## orthorhombic AuCdPb₈ in C222, No. 21
RPBE results
remark: doubtful
average DOS within approximately ±0.2 eV of the Fermi level: 0.509 states/eV per atom

## dyscrasite (Ag₃Sb) in Pmm2, No. 25
AM05 results
average DOS within approximately ±0.2 eV of the Fermi level: 0.277 states/eV per atom
average Fermi velocity: 9.329 10⁵ m/s

## hexagonal TaMoC₂ in P6̄m2, No. 187
DFT (PBEsol) results
average DOS within approximately ±0.2 eV of the Fermi level: 0.433 states/eV per atom
average Fermi velocity: 5.798 10⁵ m/s

## monoclinic Ru₂NbCN₂ in Pm, No. 6, with the lattice vectors of Ta₂NbCN₂
DFT (PBEsol) results
average DOS within approximately ±0.2 eV of the Fermi level: 0.732 states/eV per atom

## trigonal Co₂NiSi₆ in P3̄m1, No. 164
DFT (PBE) results
average DOS within approximately ±0.2 eV of the Fermi level: 0.238 states/eV per atom

## In2Te3, sheet, -2% biaxial strain in its plane
PBEsol+D3(BJ) results
average DOS within approximately ±0.2 eV of the Fermi level: 0.388 states/eV per atom

## cubic HfAg₃ in Pm3̄m, No. 221, with the lattice vectors of HfRh₃
DFT (PBE) results
average DOS within approximately ±0.2 eV of the Fermi level: 1.112 states/eV per atom
average Fermi velocity: 3.121 10⁵ m/s

## rhombohedral TiMo in R3̄m, No. 166
WC results
average DOS within approximately ±0.2 eV of the Fermi level: 1.245 states/eV per atom
average Fermi velocity: 4.142 10⁵ m/s
ΔE relative to Cmmm: 263.2 meV/atom

## PbTaO3 in Pm-3m
r2SCAN meta-GGA results
average DOS within approximately ±0.2 eV of the Fermi level: 0.420 states/eV per atom

## rock-salt LaAs in Fm-3m
vdW-DF-cx results
remark: doubtful
average DOS within approximately ±0.2 eV of the Fermi level: 0.090 states/eV per atom

## hexagonal MoReSe₄ in P6̄m2, No. 187, with the lattice vectors of MoReS₄
rVV10 results
remark: doubtful
average DOS within approximately ±0.2 eV of the Fermi level: 0.517 states/eV per atom

## tetragonal MgGePb₂N₄ in I4̄, No. 82, with the lattice vectors of MgGeSn₂N₄
DFT-LDA results
remark: doubtful: the average over energy may be far from the value at the Fermi level itself, and can even change the other way
average DOS within approximately ±0.2 eV of the Fermi level: 0.130 states/eV per atom

## rhombohedral HfTiCN in R3m, No. 160
r2SCAN meta-GGA results
average DOS within approximately ±0.2 eV of the Fermi level: 0.285 states/eV per atom
average Fermi velocity: 6.944 10⁵ m/s

## ScCo4Si in P-6m2, on the lattice of YCo4Si
DFT (PBE) results
average DOS within approximately ±0.2 eV of the Fermi level: 1.160 states/eV per atom
electron spin polarization in an energy window around EF: -63.18 %
highest spin magnetic moment among all atomic sites: 1.576 μ_B

## HfTaV2Si4 in Pmmm
DFT (PBE) results
remark: doubtful: the average over energy may be far from the value at the Fermi level itself, and can even change the other way
average DOS within approximately ±0.2 eV of the Fermi level: 0.579 states/eV per atom

## trigonal Ni₂In₃ in P3̄m1, No. 164, (0001) in-plane biaxial strain of -1%
DFT-LDA results
average DOS within approximately ±0.2 eV of the Fermi level: 0.320 states/eV per atom
⟨σ∥⟩ (tension positive): -2.388 GPa

## cubic TiAu in Pm3̄m, No. 221, with the lattice vectors of TiZn
r2SCAN meta-GGA results
average DOS within approximately ±0.2 eV of the Fermi level: 0.762 states/eV per atom
average Fermi velocity: 3.662 10⁵ m/s
electron spin polarization in an energy window around EF: 16.23 %
Hill shear modulus: 43.85 GPa
VRH Young's modulus: 124.5 GPa
stiffness matrix element C11: 268.3 GPa

## rhombohedral PbGeAs₂ in R3m, No. 160
r²SCAN+D3(BJ) results
average DOS within approximately ±0.2 eV of the Fermi level: 0.057 states/eV per atom

## orthorhombic PtPdSi₂ in Pmn2₁, No. 31, (001) in-plane biaxial strain of +1.6%
DFT-LDA results
average DOS within approximately ±0.2 eV of the Fermi level: 0.228 states/eV per atom
strain-induced change in total energy: 6.197 meV/atom
⟨σ∥⟩ (tension positive): 4.164 GPa

## In2B3NAs4 in R3m
DFT (PBEsol) results
average DOS within approximately ±0.2 eV of the Fermi level: 0.200 states/eV per atom

## tetragonal Mg₂CrO₄ in I4/mmm, No. 139, with the lattice vectors of Cd₂CrO₄
DFT (PBE) results
average DOS within approximately ±0.2 eV of the Fermi level: 0.297 states/eV per atom
electron spin polarization in an energy window around EF: 92.80 %
highest spin magnetic moment among all atomic sites: 1.562 μ_B

## monoclinic ScInTe₂Se in P2/m, No. 10
DFT (PBEsol) results
average DOS within approximately ±0.2 eV of the Fermi level: 0.484 states/eV per atom

## tetragonal SnBi in I4̄m2, No. 119, (100) plane strained biaxially by +3.6%, remaining dimensions unchanged
r2SCAN meta-GGA results
average DOS within approximately ±0.2 eV of the Fermi level: 0.566 states/eV per atom
average Fermi velocity: 10.51 10⁵ m/s
strain-induced change in total energy: 26.15 meV/atom
⟨σ∥⟩ (tension positive): 3.380 GPa

## tetragonal Cu₆RuPdN₂ in P4/mmm, No. 123
DFT (PBE) results
average DOS within approximately ±0.2 eV of the Fermi level: 0.494 states/eV per atom
electron spin polarization in an energy window around EF: -66.71 %

## cubic CaSrRu₂O₆ in Fm3̄m, No. 225
BLYP results
average DOS within approximately ±0.2 eV of the Fermi level: 0.460 states/eV per atom
electron spin polarization in an energy window around EF: 4.42 %
highest spin magnetic moment among all atomic sites: 1.113 μ_B

## hexagonal GaP (gallium phosphide) in P6̄m2, No. 187
SCAN results
average DOS within approximately ±0.2 eV of the Fermi level: 0.357 states/eV per atom
average Fermi velocity: 11.17 10⁵ m/s

## orthorhombic HfZrN in Cmmm, No. 65, (100) in-plane biaxial strain of -1.2%
DFT (PBE) results
average DOS within approximately ±0.2 eV of the Fermi level: 0.453 states/eV per atom
strain-induced change in total energy: 6.117 meV/atom
⟨σ∥⟩ (tension positive): -5.112 GPa

## trigonal GaAlNAs in P3m1, No. 156
WC results
average DOS within approximately ±0.2 eV of the Fermi level: 0.103 states/eV per atom

## orthorhombic ZrTiNbN₃ in Imm2, No. 44
DFT (PBEsol) results
average DOS within approximately ±0.2 eV of the Fermi level: 0.391 states/eV per atom

## cubic TaFe₃ in Fm3̄m, No. 225
r2SCAN meta-GGA results
average DOS within approximately ±0.2 eV of the Fermi level: 0.625 states/eV per atom
average Fermi velocity: 4.273 10⁵ m/s
electron spin polarization in an energy window around EF: 20.64 %
highest spin magnetic moment among all atomic sites: 2.793 μ_B

## Heusler CuNi₂Sn
DFT (PBEsol) results
average DOS within approximately ±0.2 eV of the Fermi level: 0.533 states/eV per atom
average Fermi velocity: 6.310 10⁵ m/s

## trigonal WVSe₂Te₂ in P3m1, No. 156
rev-vdW-DF2 results
average DOS within approximately ±0.2 eV of the Fermi level: 0.236 states/eV per atom
electron spin polarization in an energy window around EF: -39.93 %
highest spin magnetic moment among all atomic sites: 0.796 μ_B